We ran DFT (PBEsol) on ordered K1.75Li0.25O (space group P-43m) (remark: doubtful: the cell and its end members may not have kept one structure) and found that its excess enthalpy over a mechanical mixture of Fm-3m Li2O and Fm-3m K2O is 110.1 meV atom⁻¹.